{"compound": "Rb₃Er₂SbS₆", "space_group": "C2/m", "method": "r²SCAN", "shear modulus of elasticity [GPa]": 28, "Young's modulus [GPa]": 71}
{"compound": "Pd3Te2", "space_group": "R32", "method": "LDA", "shear modulus of elasticity [GPa]": 37, "Young's modulus [GPa]": 100}
{"compound": "scandium titanium nitride Sc₂TiN₃", "space_group": "P4/nmm", "method": "r²SCAN", "shear modulus of elasticity [GPa]": 181, "Young's modulus [GPa]": 432}
{"compound": "gallium vanadium oxide GaV₃O₈", "space_group": "Cm", "method": "r2SCAN+U+rVV10", "shear modulus of elasticity [GPa]": 65, "Young's modulus [GPa]": 171}
{"compound": "Cd₁₆Zn₁₆OTe₃₁", "space_group": "Cmm2", "method": "r²SCAN", "shear modulus of elasticity [GPa]": 18, "Young's modulus [GPa]": 49}
{"compound": "copper magnesium zirconium oxide Cu₂MgZrO₄", "space_group": "P2/m", "method": "r²SCAN", "shear modulus of elasticity [GPa]": 47, "Young's modulus [GPa]": 126}
{"compound": "LaY₁₂Zr₂MoO₂₄", "space_group": "R3̄", "method": "r²SCAN", "shear modulus of elasticity [GPa]": 58, "Young's modulus [GPa]": 155}
{"compound": "intermetallic La₄Rh₃Pt₉", "space_group": "Pm3̄m", "method": "r²SCAN", "shear modulus of elasticity [GPa]": 50, "Young's modulus [GPa]": 135}
{"compound": "tungsten cobalt phosphide WCoP", "space_group": "Pnma", "method": "r²SCAN", "shear modulus of elasticity [GPa]": 129, "Young's modulus [GPa]": 336}
{"compound": "beryllium silicon nitride", "space_group": "Pca2₁", "method": "r²SCAN", "shear modulus of elasticity [GPa]": 189, "Young's modulus [GPa]": 447}
{"compound": "barium lutetium silver selenide BaLuAgSe₃", "space_group": "Cmcm", "method": "r²SCAN", "shear modulus of elasticity [GPa]": 26, "Young's modulus [GPa]": 67}
{"compound": "Ba₅Ru₂O₉I₂", "space_group": "P6₃mc", "method": "r2SCAN+rVV10", "shear modulus of elasticity [GPa]": 25, "Young's modulus [GPa]": 61}